Computed values

| Compound | Space group | Theory | Drude plasma frequency [eV] | Root mean square (RMS) electron velocity on the Fermi surface [×10⁵ m/s] | ρλ [×10⁻¹⁶ Ω m²] | ħω_p,min [eV] | Maximum plasma energy ħω_p [eV] | Resistivity × MFP along the best axis [×10⁻¹⁶ Ω m²] |
|---|---|---|---|---|---|---|---|---|
| Zr2PdSi2 | C2/m | DFT (r2SCAN) | 2.78 | 3.49 | 23.7 | 2.46 | 3.00 | 21.0 |
| Ag1 Ba1 Mn1 Se3 | P2$_{1}$/m, #11 | DFT (r2SCAN) | 0.68 | 1.44 | 172 | 0.40 | 0.94 | 100 |
| Mg6SnBi2 | Immm | r2SCAN+rVV10 | 4.72 | 7.28 | 17.4 | 2.79 | 6.66 | 9.49 |
| Au1 Ti2 Zr1 | Ama2, #40 | DFT (r2SCAN) | 2.00 | 1.96 | 26.1 | 1.80 | 2.15 | 22.3 |